ZrPtSi [P6₃mc, No. 186], neutral Pt vacancy, 36-atom simulation cell | GGA-PBEsol | DOS near E_F (about ±0.4 eV): 0.293 states/eV per atom
ordered Sn₀.₅Ge₀.₅Te [Cmcm, No. 63] | HISS | DOS near E_F (about ±0.4 eV): 0.151 states/eV per atom
LiFePb₂O₆ [R3, No. 146], neutral O vacancy (next to 1 Fe and 1 Li), 40-atom simulation cell | BEEF-vdW | DOS near E_F (about ±0.4 eV): 0.299 states/eV per atom | spin polarisation of the electronic states near the Fermi level: -53.49 % | total magnetic moment per cell: 8.098 μ_B | maximum site-projected spin moment: 2.696 μ_B
Hf₂CrB₆ [P3̄1m, No. 162], Hf-site Ta, on 1 of 6 sublattice sites | r²SCAN | DOS near E_F (about ±0.4 eV): 0.197 states/eV per atom | spin polarisation of the electronic states near the Fermi level: 49.10 % | total magnetic moment per cell: 7.188 μ_B | maximum site-projected spin moment: 2.484 μ_B
Fe₁₃Ge₃ [Pm3̄m, No. 221], Fe-site Cr (site 4 of 4), 7.69% Cr doping | LDA (remark: doubtful) | DOS near E_F (about ±0.4 eV): 1.050 states/eV per atom | spin polarisation of the electronic states near the Fermi level: 8.13 % | total magnetic moment per cell: 18.91 μ_B | maximum site-projected spin moment: 2.302 μ_B
Fe₆CoNi₃ [P4mm, No. 99] | GGA-PBEsol | DOS near E_F (about ±0.4 eV): 1.109 states/eV per atom | spin polarisation of the electronic states near the Fermi level: -5.85 % | maximum site-projected spin moment: 2.532 μ_B
CsK₂OsO₄ [I4̄m2, No. 119], Os-site Ir, on 1 of 4 sublattice sites | GGA-PBEsol (remark: doubtful: two programs disagree under PBEsol) | DOS near E_F (about ±0.4 eV): 0.438 states/eV per atom | total magnetic moment per cell: 5 μ_B | maximum site-projected spin moment: 0.953 μ_B
1T-vanadium(IV) selenide, Se-site Te, on 1 of 18 sublattice sites | TM (remark: doubtful) | DOS near E_F (about ±0.4 eV): 0.627 states/eV per atom | spin polarisation of the electronic states near the Fermi level: 14.98 % | total magnetic moment per cell: 3.797 μ_B | maximum site-projected spin moment: 1.145 μ_B
Ti₃Rh₂NiGaAl₂ [Amm2, No. 38], Ti-site Nb (site 1 of 2), 16.7% Nb doping | TM | DOS near E_F (about ±0.4 eV): 0.548 states/eV per atom
Y₈PtGe₃Te₄ [R3̄m, No. 166], neutral Ge vacancy, 32-atom simulation cell | r²SCAN | DOS near E_F (about ±0.4 eV): 0.491 states/eV per atom
Y₆GeP₂Se₃ [P1̄, No. 2], neutral P on the Se site (site 2 of 2), 36-atom simulation cell | GGA-PBEsol (remark: doubtful: it relaxed to a cell whose proportions differ from the given one's by over 8%) | DOS near E_F (about ±0.4 eV): 0.263 states/eV per atom
Sn2Ge3 [Cm], Mn substituting for Sn (next to 3 Ge and 1 Sn), 1 in 12 | HSE06 | DOS near E_F (about ±0.4 eV): 0.162 states/eV per atom | spin polarisation of the electronic states near the Fermi level: 26.48 % | total magnetic moment per cell: 3.989 μ_B | maximum site-projected spin moment: 4.315 μ_B
Ni5InP [P4/mmm] | HSE06 | DOS near E_F (about ±0.4 eV): 0.170 states/eV per atom
Co3Pt5 [P4/mmm] | r²SCAN | DOS near E_F (about ±0.4 eV): 0.776 states/eV per atom | spin polarisation of the electronic states near the Fermi level: -53.62 % | maximum site-projected spin moment: 2.240 μ_B
CoPt3Ni4 [P4/mmm] | r²SCAN | DOS near E_F (about ±0.4 eV): 1.068 states/eV per atom | spin polarisation of the electronic states near the Fermi level: -63.87 % | maximum site-projected spin moment: 2.077 μ_B
Nb3Mn8Ir [P3m1] | HSE06 | DOS near E_F (about ±0.4 eV): 0.783 states/eV per atom
Pb₂FeNbO₆ [I4/mmm, No. 139], Pb-site Sn, on 1 of 6 sublattice sites | r²SCAN (remark: not the ground state) | DOS near E_F (about ±0.4 eV): 0.007 states/eV per atom | total magnetic moment per cell: 15 μ_B | maximum site-projected spin moment: 4.076 μ_B
Ti₆NO₂ [P3̄1m, No. 162] | HSE06 | DOS near E_F (about ±0.4 eV): 0.450 states/eV per atom
TaNbMo₄P₆ [P6̄m2, No. 187], neutral Mo on the Nb site, 48-atom simulation cell | GGA-PBEsol | DOS near E_F (about ±0.4 eV): 0.420 states/eV per atom
Y2TeSe [R3m], P substituting for Se, 1 in 7 | LDA | DOS near E_F (about ±0.4 eV): 0.303 states/eV per atom
SrMnNiGe₂ [I4̄m2, No. 119] | optPBE-vdW | DOS near E_F (about ±0.4 eV): 0.644 states/eV per atom | spin polarisation of the electronic states near the Fermi level: 9.17 % | maximum site-projected spin moment: 2.996 μ_B
Hf3ZrTi2N6 [P4/mmm], neutral Zr-on-Ti antisite, 48-atom cell | LDA | DOS near E_F (about ±0.4 eV): 0.381 states/eV per atom
Co₅Ni₂Ga [Amm2, No. 38] | r²SCAN | DOS near E_F (about ±0.4 eV): 0.789 states/eV per atom | spin polarisation of the electronic states near the Fermi level: -60.50 % | maximum site-projected spin moment: 1.978 μ_B
purple plague (AuAl2) [Fm-3m], Ga substituting for Au, 7.69% Ga | HSE06 | DOS near E_F (about ±0.4 eV): 0.238 states/eV per atom
Rh₅Sn [Cmmm, No. 65], neutral Sn vacancy, 36-atom simulation cell | HSEsol | DOS near E_F (about ±0.4 eV): 0.819 states/eV per atom
MoWRe₂S₄Te₄ [Cm, No. 8] | SOGGA11 | DOS near E_F (about ±0.4 eV): 0.214 states/eV per atom
Co₅Ag₃ [P3m1, No. 156], Ag-site Au (site 2 of 3), 8.33% Au doping | GGA-PBEsol | DOS near E_F (about ±0.4 eV): 0.914 states/eV per atom | spin polarisation of the electronic states near the Fermi level: -65.01 % | total magnetic moment per cell: 33.1 μ_B | maximum site-projected spin moment: 1.753 μ_B
Ta3NbIr5 [Imm2] | r2SCAN+SOC (remark: doubtful: the cells may differ in a second way, such as a distortion that only some of them made, so their differences needn't come from the stated change) | DOS near E_F (about ±0.4 eV): 0.518 states/eV per atom
CrIr5 [Cmmm], W substituting for Cr, 1 in 6 | HSE06 | DOS near E_F (about ±0.4 eV): 0.596 states/eV per atom | spin polarisation of the electronic states near the Fermi level: 21.04 % | total magnetic moment per cell: 6.811 μ_B | maximum site-projected spin moment: 3.023 μ_B
Ti₂MoSb [P4/mmm, No. 123] | OFR2 | DOS near E_F (about ±0.4 eV): 0.689 states/eV per atom
La₂Ga₂Sn [P4/mbm, No. 127] | MS0 | DOS near E_F (about ±0.4 eV): 0.562 states/eV per atom
Sr₂RuZnO₆ [C2/m, No. 12], Sr-site Na, on 1 of 8 sublattice sites | GGA-PBEsol (remark: doubtful: two programs disagree under PBEsol) | DOS near E_F (about ±0.4 eV): 0.416 states/eV per atom | spin polarisation of the electronic states near the Fermi level: 56.66 % | total magnetic moment per cell: 6.98 μ_B